compound	space group	system	functional	remark	result	lab value
FePtNi	P3m1	(11-20) surface, 5.3 Å film	DFT-PBEsol	-	mean distance to the closest neighbouring atom 2.412 angstrom; extent of the slab's atomic coordinates along the surface normal 3.987 angstrom; minimum interatomic distance 2.340 angstrom	-
monoclinic CuCo4IrMoW	Pm, #6	-	DFT-r2SCAN	-	atomic volume 12.1 A^3/atom	-
monoclinic GeSi2N4	P2_1/m, #11	neutral interstitial Si, 28-atom host supercell, chemical potentials taken from the elemental phases	DFT-PBEsol	-	formation energy 3.45 eV	-
monoclinic Hg3ZnCd4Se8	Cm, #8	-	PET-MAD-S 1.6 (machine-learned potential)	-	bulk modulus B0 49 GPa	-
monoclinic Ni2Pd	C2/c, #15	(001) face, 10.5 Å thick layer	vdW-DF	-	vacuum work function 4.97 eV	-
MgSnO2	P21/m	-	PBE+D3(BJ)	-	atomic volume 16.4 A^3/atom	-
delta-molybdenum mononitride	P6_3mc, #186	neutral O interstitial, supercell of 32 atoms, under molybdenum-rich conditions	DFT (LDA)	doubtful: it includes the strain energy of another functional's geometry	formation energy 3.49 eV	-
hexagonal Rb3Sb	P63/mmc	(0001) surface, 11.1 Å film	PW91	-	calculated direct band gap 0.673 eV	bulk Rb3Sb (β, Fm-3m): band gap = 1.0 eV
β-tin-type InSb	I-4m2	(100) surface, 14.9 Å film	DFT-PBE	-	calculated energy gap 0.00 eV	bulk InSb (ZnS type, F-43m): band gap = 0.17 eV (298 K)
KO4I	I41/a	Se substituting for I, 1 in 4	optB88-vdW	-	net spin magnetic moment per cell 1 Bohr magnetons; largest atomic spin magnetic moment 0.234 Bohr magnetons	-
low cristobalite (silica)	-	(001) face, 5.3 Å thick layer	DFT-PBEsol	-	electron affinity 3.97 eV	SiO2 (phase not stated): electron affinity = 0.9 eV
LiHg3	P63/mmc	Mg substituting for Li, under +1.2% of biaxial strain in the (0001) plane, 25% Mg	DFT-PBE	doubtful	N(E) within ~0.4 eV of EF 0.271 states/eV per atom	-
In2SbGa6Al3P12	C2	-	DFT-r2SCAN	-	atomic volume 21.8 A^3/atom	-
cubic CuAu3	Pm-3m, #221	(111) face, 6.9 Å thick layer	DFT-PBE	doubtful: the k-mesh, or the interpolation on it, may be too coarse	vacuum work function 5.24 eV	-
thortveitite-type magnesium pyroarsenate	-	Bi-on-As substitution, sublattice concentration 1/6	DFT-PBE	-	lattice parameter a 6.698 angstrom; lattice parameter b 8.696 angstrom; cell length c 4.992 angstrom; average nearest-neighbor distance at the 4-coordinate dopant site 2.010 angstrom; relative change in mean atomic volume 4.230 %	-
orthorhombic AlIn3Sb3P	Pmm2, #25	-	DFT-PBE	-	atomic volume 31.9 A^3/atom	-